Computed values

With r2SCAN + spin-orbit coupling, we obtain for orthorhombic BiF3 (bismuth fluoride) (Cmcm) a r2SCAN+SOC band gap of 4.61 eV.
Calculations on tetragonal BaHfS3 (barium hafnium sulfide) (P4/mbm) with r2SCAN + spin-orbit coupling yield a r2SCAN+SOC band gap of 1.07 eV.
Calculations on monoclinic C8H12N2O3 (P2_1) with r2SCAN + spin-orbit coupling yield a r2SCAN+SOC band gap of 4.96 eV.
Calculations on monoclinic Y6O5F8 (P2_1/c) with r2SCAN + spin-orbit coupling yield a r2SCAN+SOC band gap of 5.78 eV.
With r2SCAN + spin-orbit coupling, we obtain for orthorhombic CaAgTaS4 (calcium silver tantalum sulfide) (Cmcm) a r2SCAN+SOC band gap of 2.10 eV.
With r2SCAN + spin-orbit coupling, we obtain for Mg2ScO2(PO4) (C2/c) a r2SCAN+SOC band gap of 5.31 eV.
With r2SCAN + spin-orbit coupling, we obtain for monoclinic K2GeSe2S (C2/m) a r2SCAN+SOC band gap of 2.10 eV.
With r2SCAN + spin-orbit coupling, we obtain for trigonal W2MoTe2Se4 (P3m1) a r2SCAN+SOC band gap of 0.31 eV.
Calculations on Cs2TaSeCl5 (I4mm) with r2SCAN + spin-orbit coupling yield a r2SCAN+SOC band gap of 2.06 eV.
Calculations on KNa2Tl3F6 (C2/m) with r2SCAN + spin-orbit coupling yield a r2SCAN+SOC band gap of 2.98 eV.
With r2SCAN + spin-orbit coupling, we obtain for AlAsS3 (C2/m) a r2SCAN+SOC band gap of 1.66 eV.
Calculations on tetragonal SbF5 (antimony pentafluoride) (I4/m) with r2SCAN + spin-orbit coupling yield a r2SCAN+SOC band gap of 4.78 eV.
Calculations on rhombohedral Sr2AuP (strontium gold phosphide) (R-3m) with r2SCAN + spin-orbit coupling yield a r2SCAN+SOC band gap of 0.48 eV.
Calculations on cubic cesium lead trichloride (Pm-3m) with r2SCAN + spin-orbit coupling yield a r2SCAN+SOC band gap of 1.07 eV.
Calculations on Ce3As2N2 (C2/m) with r2SCAN + spin-orbit coupling yield a r2SCAN+SOC band gap of 0.44 eV.
With r2SCAN + spin-orbit coupling, we obtain for tetragonal Li5SbS (P4/mmm) a r2SCAN+SOC band gap of 1.02 eV.
With r2SCAN + spin-orbit coupling, we obtain for monoclinic La2O(CN2)2 (C2/c) a r2SCAN+SOC band gap of 3.69 eV.
With r2SCAN + spin-orbit coupling, we obtain for Na2PbTeSe (Cmcm) a r2SCAN+SOC band gap of 0.30 eV.
Calculations on monoclinic C3H8NaO6P (P2_1/c) with r2SCAN + spin-orbit coupling yield a r2SCAN+SOC band gap of 4.82 eV.
Calculations on trigonal CdThTeO6 (P-31c) with r2SCAN + spin-orbit coupling yield a r2SCAN+SOC band gap of 3.49 eV.
Calculations on La3MgAlTe7 (P63) with r2SCAN + spin-orbit coupling yield a r2SCAN+SOC band gap of 1.48 eV.
Calculations on orthorhombic KTl2CdCl5 (potassium thallium cadmium chloride) (Immm) with r2SCAN + spin-orbit coupling yield a r2SCAN+SOC band gap of 3.40 eV.
With r2SCAN + spin-orbit coupling, we obtain for Cs2Rb3AtO6 (C2/m) a r2SCAN+SOC band gap of 1.60 eV.
Calculations on triclinic SbCl2F5 (P-1) with r2SCAN + spin-orbit coupling yield a r2SCAN+SOC band gap of 2.01 eV.